| Crystal | Space group | Case | Functional | Remark | Ionisation energy [eV] | expt. |
|---|---|---|---|---|---|---|
| MgCdZn3S5 (11-20) surface | R3m, No. 160 | 5.8 Å thick film | revPBE+D3(BJ) | - | 5.84 | - |
| RbF (001) surface | Fm-3m, No. 225 | 5.5 Å thick film | LAK | - | 6.03 | - |
| SnGe4Se2Te3 (010) surface | Cm, No. 8 | 8.2 Å thick film | DFT-PBEsol | - | 4.69 | - |
| MgO (001) surface | - | 8.3 Å thick film | DFT (LDA) | - | 5.51 | MgO (Fm-3m): ionisation energy = 6.7 eV (MIES) |
| defect stannite ZnIn2Se4 (101) surface | - | 5.2 Å thick film | PBE+D3 | - | 6.27 | - |
| cubic BAs | F-43m | (110) surface, 20.4 Å film | PBE+rVV10L | - | 5.10 | - |
| ordered ZnS0.6Te0.4 (100) surface | C2, No. 5 | 8.9 Å thick film | DFT-PBEsol | - | 5.42 | - |
| ScSbSeTe2 | R3m, No. 160 | 2D sheet, 1L nanosheet | DFT (LDA) | doubtful | 4.52 | - |
| InN (110) surface | F-43m, No. 216 | 10.6 Å thick film | revTPSS | - | 5.19 | - |
| KYS2 (11-20) surface | R-3m, No. 166 | 8.1 Å thick film | HSE06@PBE | - | 5.38 | - |
| Ge3C (11-20) surface | P6_3mc, No. 186 | 3.7 Å thick film | DFT-PBEsol | - | 4.13 | - |
| Cd3HgTe4 | Cm | (010) surface, 11.5 Å film | DFT (LDA) | - | 5.38 | - |
| Y2ScGaN4 (11-20) surface | R3m, No. 160 | 8.2 Å thick film | DFT-PBEsol | - | 3.18 | - |
| In2O3 | C2/m | (100) surface, 19.3 Å film | r2SCAN+D3(BJ) | - | 6.80 | In2O3 (Ia-3): ionisation energy = 8.15 eV |
| Zn2CdS3 (100) surface | Cmc2_1, No. 36 | 17.8 Å thick film | DFT-PBEsol | - | 6.23 | - |
| 3R-MoSe2 | - | 2D sheet, 3 monolayers | r2SCAN+rVV10 | doubtful | 5.22 | - |